{"compound": "monoclinic ordered HgGeAs0.5P1.5", "space_group": "C2", "method": "r2SCAN + spin-orbit coupling", "remark": "The undoped crystal's own electrons and holes change the coefficient by 10 μV/K or more up to 10¹⁸ per cm³ at 300 K, up to 10¹⁹ at 600 K and up to 10¹⁹ at 900 K, and the second set's often at heavier doping and lower temperature too. Those values, of which some even have their sign reversed, hang on the gap, and on giving electrons and holes the same relaxation time. r2SCAN usually makes a gap too narrow. HSE06 gives these bands a gap of 0.49 eV", "undoped Seebeck coefficient (300 K) [μV/K]": -116, "undoped Seebeck coefficient (600 K) [μV/K]": -80, "undoped Seebeck coefficient (900 K) [μV/K]": -65}